DFT results

- Pb4SbAsBr2 (space group I-4m2), +1.5% biaxial strain in the (001) plane: PET-OMAD-S (machine-learned potential) atomic volume 32.0 Å³ per atom
- paramelaconite (Cu4O3), -1.5% uniaxial deformation along [100]: MACE-MPA-0 (machine-learned potential) strain energy 0.758 meV/atom, stress along the uniaxial loading direction (positive for tension) -1.313 GPa
- TaW5Ti (space group Fmm2, orthorhombic): PBEsol (remark: without LO-TO splitting) highest optical phonon frequency at Γ 254 cm-1
- ordered TiMnIrGa0.5Al0.5 (space group P-4m2, tetragonal): PBEsol atomic volume 13.3 Å³ per atom
- Sr8RuIrO12 (space group R-3, rhombohedral): HSE06 maximum local spin moment 2.101 μ_B
- YSc2P3 (space group I4/mmm, tetragonal): PET-OMAD-S (machine-learned potential) Hill-averaged shear modulus GH 58.75 GPa, Young's modulus (Voigt–Reuss–Hill average) 147.1 GPa, elastic stiffness constant C11 172.0 GPa, elastic stiffness constant C12 91.60 GPa, elastic stiffness constant C13 32.26 GPa, elastic stiffness constant C33 233.5 GPa
- NiPtTe10 (space group C2/m, monoclinic), (001) biaxial strain, ε = -2%: HISS computed electronic band gap 0.00 eV
- Hf3Zr2In3 (space group Immm, orthorhombic): HSE03 atomic volume 22.0 Å³ per atom